At the B2GP-PLYP-D3(BJ)//ωB97X-D3(BJ) level, the gas-phase reaction e + Pt(PF3) → Pt⁺ + PF3 + 2e (remark: not checked against measurements; includes a large, rough spin-orbit shift) shows a thermodynamic threshold (T = 0 K) of 12.01 eV.

According to r²SCAN-D4//ωB97X-D3(BJ), the gas-phase dissociative ionization e⁻ + RuCpCl → RuCp⁺ + Cl + 2 e⁻ (remark: not checked against measurements) has a thermodynamic threshold (T = 0 K) of 10.82 eV.

According to r²SCAN-D4//ωB97X-D3(BJ), the gas-phase dissociative electron attachment e⁻ + Ni(MeCp)H → Ni(MeCp) + H⁻ (remark: not checked against measurements) has a thermodynamic threshold (T = 0 K) of 2.53 eV.

According to CCSD(T)//ωB97X-D3(BJ), the gas-phase dissociative electron attachment e⁻ + MgMe(OH) → MgMe⁻ + OH (remark: not checked against measurements) has a thermodynamic threshold (T = 0 K) of 3.90 eV.